Computed values

| crystal | symmetry | case | method | remark | result |
|---|---|---|---|---|---|
| intermetallic CoNiIn2 | P3m1 | in the AgNiIn2 lattice | DFT-PBEsol | - | mean distance to the nearest neighbour 2.559 Å; mean distance from the Co site to its 12 nearest neighbours 2.855 Å |
| Hf5SSe4Te5 | P3m1 | in the Pt5SSe4Te5 lattice | r2SCAN+rVV10 | - | mean distance to the nearest neighbour 2.668 Å; mean distance from the Hf site to its 6 nearest neighbours 2.681 Å |
| Sn5STe4 | R-3m | (10-10) plane strained biaxially by +2%, remaining dimensions unchanged | DFT (r2SCAN) | - | mean distance to the nearest neighbour 3.115 Å; shortest distance from S to its first shell of neighbours 2.947 Å; longest distance from S to its first shell of neighbours 3.038 Å |
| lead germanide (Pb2Ge3) | R3m | in the Sn2Ge3 lattice | DFT (r2SCAN) | - | mean distance to the nearest neighbour 2.548 Å; mean distance from the Pb site to its 4 nearest neighbours 2.674 Å |
| intermetallic VNi7 | P-6m2 | in the HfNi7 lattice | DFT-PBEsol | - | mean distance to the nearest neighbour 2.517 Å; mean distance from the V site to its 12 nearest neighbours 2.532 Å |
| Sr2PI | R-3m | in the Sr2AsI lattice | hybrid DFT (HSE06) | - | mean distance to the nearest neighbour 3.197 Å; mean distance from the P site to its 6 nearest neighbours 3.060 Å |
| intermetallic Sc8Ru6CoRh | Cmmm | [010] axis strained by +4.5%, remaining dimensions unchanged | DFT (r2SCAN) | - | mean distance to the nearest neighbour 2.796 Å; shortest distance from Ru to its first shell of neighbours 2.790 Å; longest distance from Ru to its first shell of neighbours 2.813 Å |
| iron titanium silicide (FeTi2Si2) | Immm | +1.5% shear, axes [001] and [010] | DFT (r2SCAN) | - | mean distance to the nearest neighbour 2.375 Å; shortest distance from Si to its first shell of neighbours 2.234 Å; longest distance from Si to its first shell of neighbours 2.676 Å |
| intermetallic Fe3Co | Immm | (010) plane strained biaxially by +4.5%, remaining dimensions unchanged | DFT (r2SCAN) | - | mean distance to the nearest neighbour 2.493 Å; shortest distance from Fe to its first shell of neighbours 2.492 Å; longest distance from Fe to its first shell of neighbours 2.624 Å |
| lead magnesium selenide (Pb3Mg2Se5) | R-3m | (11-20) plane strained biaxially by +2%, remaining dimensions unchanged | hybrid DFT (HSE06) | - | mean distance to the nearest neighbour 2.948 Å; shortest distance from Se to its first shell of neighbours 2.817 Å; longest distance from Se to its first shell of neighbours 3.107 Å |
| scandium gallium aluminum nitride (Sc3Ga2Al2N7) | R3m | [11-20] axis strained by +2.4%, remaining dimensions unchanged | hybrid DFT (HSE06) | - | mean distance to the nearest neighbour 2.125 Å; shortest distance from Ga to its first shell of neighbours 2.109 Å; longest distance from Ga to its first shell of neighbours 2.175 Å |
| intermetallic Ba2ZnAg3Sn4 | P-4m2 | in the Ba2MgAg3Sn4 lattice | DFT (r2SCAN) | - | mean distance to the nearest neighbour 3.008 Å; mean distance from the Zn site to its 4 nearest neighbours 2.821 Å |
| intermetallic W2Ru5Al | Amm2 | in the W2Ru5Co lattice | DFT (r2SCAN) | - | mean distance to the nearest neighbour 2.617 Å; mean distance from the Al site to its 12 nearest neighbours 2.676 Å |
| ruthenium palladium silicide (RuPd2Si4) | R-3m | in the RuNi2Si4 lattice | DFT (r2SCAN) | - | mean distance to the nearest neighbour 2.325 Å; mean distance from the Pd site to its 8 nearest neighbours 2.405 Å |
| SiAs2O7 | P63/m | in the SiP2O7 lattice | DFT (r2SCAN) | - | mean distance to the nearest neighbour 1.678 Å; mean distance from the As site to its 4 nearest neighbours 1.670 Å |
| BaPdBi2 | Cmcm | on the lattice of BaNiBi2 | DFT-PBEsol | - | mean distance to the nearest neighbour 2.884 Å; mean distance from the Pd site to its 5 nearest neighbours 2.707 Å |
| lead mercury sulfide (PbHg5S6) | P3m1 | - | DFT-PBEsol | doubtful | mean distance to the nearest neighbour 2.565 Å; lattice constant c 21.21 Å |
| Hf3SSe3Te2 | Cm | [010] axis strained by -2.25%, remaining dimensions unchanged | r2SCAN+rVV10 | - | mean distance to the nearest neighbour 2.655 Å; shortest distance from S to its first shell of neighbours 2.517 Å; longest distance from S to its first shell of neighbours 2.547 Å |
| manganese tin germanide (Mn16SnGe) | C2/m | [010] axis strained by +3.6%, remaining dimensions unchanged | DFT (r2SCAN) | - | mean distance to the nearest neighbour 2.337 Å; shortest distance from Ge to its first shell of neighbours 2.562 Å; longest distance from Ge to its first shell of neighbours 2.682 Å |
| intermetallic CaCu2Al | R-3m | in the BaCu2Al lattice | DFT-PBEsol | - | mean distance to the nearest neighbour 2.634 Å; mean distance from the Ca site to its 14 nearest neighbours 3.555 Å |
| NiPt3 | P4/nmm | on the lattice of IrPt3 | DFT-PBEsol | - | mean distance to the nearest neighbour 2.666 Å; mean distance from the Ni site to its 12 nearest neighbours 2.639 Å |
| rubidium gold selenide (RbAuSe) | Cmcm | (001) plane strained biaxially by +2%, remaining dimensions unchanged | DFT-PBEsol | - | mean distance to the nearest neighbour 2.780 Å; shortest distance from Rb to its first shell of neighbours 3.491 Å; longest distance from Rb to its first shell of neighbours 4.147 Å |
| zirconium palladium indium phosphide (Zr2Pd2InP) | I-42d | (100) plane strained biaxially by +2.25%, remaining dimensions unchanged | DFT (r2SCAN) | - | mean distance to the nearest neighbour 2.690 Å; shortest distance from Pd to its first shell of neighbours 2.656 Å; longest distance from Pd to its first shell of neighbours 2.798 Å |
| barium gold bismuth phosphide (Ba4Au2BiP) | Pmmm | +2.25% shear, axes [001] and [010] | hybrid DFT (HSE06) | - | mean distance to the nearest neighbour 3.444 Å; shortest distance from Au to its first shell of neighbours 3.408 Å; longest distance from Au to its first shell of neighbours 4.075 Å |